Simulation summary

- free pair of neutral boron and xenon atoms, lowest-lying state found, central collision (b = 0), energy in the centre-of-mass frame: scalar-relativistic PBE0 (remark: not checked against measurements) distance of closest approach (at 1000 eV) 0.414 Å, distance of closest approach (at 3000 eV) 0.2591 Å
- Zn–acac bond cleavage (Zn(acac)* → Zn* + acac*) on the Ni(111) facet, acac: acetylacetonate: harmonic transition-state theory on optB88-vdW//rev-vdW-DF2 (remark: the same calculation in rev-vdW-DF2 missed its lab check on barriers) log10 of the forward rate constant in s⁻¹ (200 °C) 6.6, log10 of the forward rate constant in s⁻¹ (300 °C) 7.5, log10 of the forward rate constant in s⁻¹ (400 °C) 8.0, log10 of the backward rate constant in s⁻¹ (300 °C, per site at unit coverages) 10.2
- HCOO on MeCp-covered Ir(111) (MeCp coverage 1.9 nm⁻²), cell cross-section 1.61 nm^2: optB88-vdW//rev-vdW-DF2 (remark: the same calculation in rev-vdW-DF2 missed its lab check on clean surfaces) formation energy (against H2O(g), CH4(g) and H2(g)) 1.00 eV
- unsupported (101) thin film of I41/amd anatase TiO2 with a thickness of 4 metal-atom layers, 2×1 slab, coverage of 1 NH3 per 39 Å² on each face: one-shot HSE06 on r2SCAN+rVV10 orbitals and geometries (remark: not checked against measurements; sensitive to the arrangement of H; the k-mesh can miss a band edge) ionisation energy (face with the higher vacuum level) 6.46 eV, ionisation energy (face with the lower vacuum level) 6.43 eV
- the gas-phase ligand exchange Al(CH3CH(CH3)O)(CH3)2 + Zn(C2H5)2 → Al(C2H5)(CH3)2 + Zn(CH3CH(CH3)O)(C2H5): ωB97X-D3(BJ) Al-C distance (new bond in the first product) 1.96 Å, Al-C Mayer bond order (new bond in the first product) 1.01, Hirshfeld charge on the Al in the first product 0.58 e, Zn-O distance (new bond in the second product) 1.78 Å, Zn-O Mayer bond order (new bond in the second product) 0.89, Hirshfeld charge on the Zn in the second product 0.53 e
- hydroxylated m-HfO2(-111) slab with 2.3 singly coordinated and 2.3 bridge-bonded OH groups per nm² of surface, O atom (bonded to C, and to Hf of the surface; one of 2 alike) of intact adsorbed tricarbonyl(1,3-cyclohexadiene)ruthenium, adsorbed at a surface density of 0.76 × 10¹⁴ per cm²: HSE06 ΔSCF on r2SCAN+rVV10 geometries (remark: not checked against measurements) core-level O 1s binding-energy shift (relative to O bonded to C in gaseous Ru(chd)(CO)3) -0.18 eV
- H3O⁺-assisted Si–C bond cleavage by HF in the low-k organosilicate cluster model Si(OSiH3)3-CH3 in aqueous solution, 3 extra explicit H2O, [preassociated etchant] = 1 M, associative mechanism: ωB97M-V/SMD//B3LYP-D4 (remark: this method missed its lab check) Gibbs energy barrier at 25 °C (largest rise from the reactants or any minimum reached first) 174.1 kJ/mol, log10 of the Eyring rate per bond in s⁻¹ (25 °C, 1 mol/L of preassociated etchant) -17.7
- polar orthorhombic (Pca21) ZrO2 with Gd on 12.5% of the cation sites, Si on 6.25% of the cation sites and compensating vacancies on 3.12% of the O sites, stress-free, one quasi-random Zr26Gd4Si2O62 cell, lowest unconstrained path found for polarization reversal in 32 formula units: r2SCAN+rVV10 (remark: not checked against measurements; the polar phase is strongly distorted; may be too low) switching barrier 71.7 meV per formula unit
- free-standing Hf0.5Zr0.5O2 slab (parent phase: monoclinic P21/c, orientation: (110), cation layers: 3), Hf and Zr ordered on alternating planes, unpassivated: r2SCAN on r2SCAN+rVV10 geometries (remark: not checked against measurements) energy of the crystal that it was cut from relative to the bulk monoclinic (P21/c) phase 0.3 meV per cation
- model 4 of the polar SiO2/4H-SiC interfaces, C atom (bonded to 3 Si at 1.79 to 1.80 Å; 2.0 Å from the defect's centre; 3.1 Å into the 4H-SiC from the interface at the C face (000-1) of 4H-SiC) at a Si vacancy (charge -2; spin moment 2 μB; 3.9 Å into the 4H-SiC from the interface at the C face (000-1) of 4H-SiC) in a stack: r2SCAN ΔSCF on HSE06 geometries (remark: atoms' shifts narrowly missed their lab check; one small model of the interface; the mean of any spin-split line) core-level C 1s binding-energy shift (relative to the mean line inside the 4H-SiC without the defect) -2.43 eV
- coherently strained Pt film on bare ZrN(100), θ = 2 ML: r2SCAN+rVV10 work function 5.67 eV, shortest distance from the first layer to substrate N 2.06 Å, Bader charge per atom of the first layer -0.32 e, magnitude of the top layer's Hirshfeld spin moment per atom 0.00 μB, top layer's d-band centre relative to the Fermi level -1.53 eV
- gas-phase ion-pair process e⁻ + Co(NH2)2 → Co(NH2)⁺ + NH2⁻ + e⁻: B2GP-PLYP-D3(BJ)//ωB97X-D3(BJ) (remark: not checked against measurements) thermochemical threshold energy at 0 K 10.23 eV
- dried amorphous SiO2, with strained, exposed Si and 1.4 free OH per nm², RuO4 adsorbed, 1.45 nm² cell: transition-state theory on optB88-vdW//r2SCAN+rVV10 (remark: not checked against measurements; one patch of a glass that a learned potential made; the slab has a lower form) Arrhenius activation energy of molecular desorption (250 °C) 0.70 eV, log10 of the rate constant of molecular desorption in s⁻¹ (150 °C) 8.4, log10 of the rate constant of molecular desorption in s⁻¹ (250 °C) 10.0, log10 of the rate constant of molecular desorption in s⁻¹ (350 °C) 11.1, log10 of the rate constant of molecular desorption in s⁻¹ (450 °C) 11.8
- gaseous AlH(SiHCl2)(CH3): ωB97X-D3(BJ) dipole moment 2.17 D
- gas-phase reaction NiF2 + SiH4 → NiHF + SiH3F: r2SCAN-D4//PBE0-D3(BJ) (remark: not checked against measurements; oxidative addition wasn't searched) activation enthalpy at 298 K (one step, from separated reactants) -5.3 kJ/mol
- clean Cu(111), butanoic acid adsorbed, at a gas pressure of 10 Pa, in a 0.88 nm² simulation cell: transition-state theory on r2SCAN+rVV10 log10 of the equilibrium fractional coverage by the intact molecule, ignoring reactions (250 °C) -5.3
- acidic Ga–P hydrolysis (cluster: Ga(OH)2(H2O)-PH2, model for: GaP, etchant: aq. H3O⁺), no further explicit waters, etchant at 1 mol/L, hydrolysis: PBE0-D3(BJ)/SMD//B3LYP-D4 (remark: this method missed its lab check; includes the metal's uptake of water; the metal may hold too few waters; with so few waters the separated reactants lie too high, so the etchant seems too reactive) Gibbs energy of the reactant complex relative to the separated reactants (25 °C) -68.3 kJ/mol, Gibbs energy of the first transition state relative to the separated reactants (2 H transfers, 25 °C) 2.6 kJ/mol, Gibbs energy of the intermediate relative to the separated reactants (with the bond whole and no new group other than water on the metal, 25 °C) -53.4 kJ/mol, Gibbs energy of the second transition state relative to the separated reactants (Ga-P breaks, 25 °C) -36.3 kJ/mol, Gibbs energy of the product complex relative to the separated reactants (25 °C) -44.9 kJ/mol
- LuCd2 (P6/mmm): TASK (remark: not checked against measurements; the lattice has imaginary phonons at 295 K in one or more functionals) Fermi surface area summed over both spins 28.5 Å⁻², mean Fermi velocity 8.91 ×10⁵ m/s, density of states at the Fermi level 0.528 states/(eV atom)
- [1-210](10-15) symmetric tilt GB (tilt axis, then GB plane) in hcp Os: r2SCAN (remark: this method missed its lab check) grain boundary energy 2.269 J/m², excess volume per area 0.29 Å
- CHCCHCC on Al/Rh-terminated RhAl(110): RPBE//rev-vdW-DF2 (remark: the same calculation in rev-vdW-DF2 missed its lab check) formation energy (against CH4(g) and H2(g)) 9.03 eV
- gaseous MoCl(NCMe), name: (acetonitrile)chloromolybdenum: ωB97M-V//ωB97X-D3(BJ) (remark: not checked against measurements; a ground state's spin is unsure; spin-contaminated) adiabatic electron affinity 0.69 eV
- antipolar orthorhombic (Pbca) Hf0.5Zr0.5O2 with Ge on 6.25% of the cation sites, clamped to the polar phase's (111) plane at +1% biaxial strain, in its own lowest orientation, one quasi-random Hf15Zr15Ge2O64 cell: r2SCAN+rVV10 (remark: not checked against measurements) energy relative to the polar Pca21 film 26.9 meV per formula unit
- amorphous In2O3 containing an O_i defect, site optimized at q = 0 to a peroxide unit, with In neighbors 2.23, 2.31 and 2.49 Å from one O and 2.16 and 2.43 Å from the other: r2SCAN (remark: a learned potential made the glass; not checked against measurements, and a related check on crystals missed; the RPA puts such levels lower in energy; one site in one model) transition level below conduction band (0/-2) 0.25 eV
- N_O defect in a-In-Ga-O (In/Ga = 1/2), threefold O site in the pristine host with Ga at 1.84 Å and In at 2.11 and 2.19 Å, E_F = E_C, ½N2 and ½O2 as references: r2SCAN (remark: a learned potential made the glass; not checked against measurements, and a related check on crystals missed; a single hole may be bound too weakly; one site in one model) formation energy (charge 0) 4.51 eV